a learned potential, which relaxed it where DFT didn't gives tetragonal Lu2IrH2 (I4/mmm) a volume V from ML-potential-only geometry optimization of 13.54 Å^3/atom, a MLIP formation energy of the MLIP-relaxed structure of -0.822 eV per atom and a distance to the convex hull for the structure optimised solely with a machine-learnt potential of 10 meV atom⁻¹.

the learned potential PET-MAD, at its own relaxed structure and not DFT's gives cubic SrMgRhH6 (F-43m) a volume V from ML-potential-only geometry optimization of 10.49 Å^3/atom, a MLIP formation energy of the MLIP-relaxed structure of -0.467 eV per atom and a distance to the convex hull for the structure optimised solely with a machine-learnt potential of 44 meV atom⁻¹.

a learned potential, which relaxed it where DFT didn't gives LuIrC (P42/mmc) a volume V from ML-potential-only geometry optimization of 15.36 Å^3/atom, a MLIP formation energy of the MLIP-relaxed structure of -0.530 eV per atom and a distance to the convex hull for the structure optimised solely with a machine-learnt potential of 109 meV atom⁻¹.

a learned potential, which relaxed it where DFT didn't gives cubic NaPtB (P2_13) a volume V from ML-potential-only geometry optimization of 15.82 Å^3/atom, a MLIP formation energy of the MLIP-relaxed structure of -0.043 eV per atom and a distance to the convex hull for the structure optimised solely with a machine-learnt potential of 201 meV atom⁻¹.